Computed values

| formula | space group | functional | ρ_calc [g/cm³] | E_hull (compound itself excluded from the hull) [meV atom⁻¹] | cohesive energy [eV atom⁻¹] | electronic density of states at the Fermi level N(EF) [per eV per atom] |
|---|---|---|---|---|---|---|
| CaCu4Si3 | P4/mmm, #123 | DFT-r2SCAN | 5.20 | 60 | 4.21 | 0.33 |